crystal	system	theory	remark	result
hydroxylated (-111) surface of monoclinic HfO2 (2.3 terminal OH/nm², 2.3 bridging OH/nm², 2.3 H2O/nm²)	C atom (bonded to 2 H, C and S) of intact adsorbed EtSH, coverage 0.76 per nm²	HSE06 ΔSCF on r2SCAN+rVV10 geometries	not checked against measurements	core-level C 1s binding-energy shift relative to C bonded to 2 H, C and S in gaseous EtSH -0.91 eV
amorphous Si2N2O with 1.7 NH2, 3.4 OH and 3.4 NH per nm²	etch step (*NH)2(*O)Si(OH) + HCl(g) → (*NH)2SiCl(OH) + *OH (HCl breaking the Si-O back bond), at the Si that starts bonded to O at 1.62, O at 1.66, N at 1.70 and N at 1.73 Å, whose 1.66 Å bond breaks, 1.18 nm² cell	rev-vdW-DF2//r2SCAN+rVV10	not checked against measurements; a proton is already shared or passed in the adsorbed state; one patch of a glass that a learned potential made; one site of one small amorphous model; the surface is metastable, as it has a lower form	initial-state adsorption energy Ead (negative for binding) -0.76 eV